crystal & symmetry & case & method & calculated band gap [eV] \\
\hline
In2Cu2Sb & C2/m & (100) facet, 12.9 Å thin film & TASK & 0.00 \\